Q: What does rSCAN give for BaSiClF5 in I4mm (remark: doubtful: it includes the strain energy of another functional's geometry)?
A: The E_mix (ref. BaSiF6 and BaSiCl6, both Fm-3m) is -11.46 meV atom⁻¹.